## Hf$_3$TiV$_2$Ta$_4$C$_{10}$ (space group No. 6)
r²SCAN+SOC results
remark: doubtful: it includes the strain energy of another functional's geometry
mixing energy relative to Ti$_2$VTa$_2$C$_5$ and Hf$_2$VTa$_2$C$_5$ in the R3m structure: 5.207 meV/atom